Computed values

crystal & symmetry & theory & minimum optical phonon frequency ω$_{min}$ at the Γ point (imaginary modes negative) [1/cm] \\
\hline
ReSb4 & P-1 & PET-OMAD-S (machine-learned potential) & 47.71 \\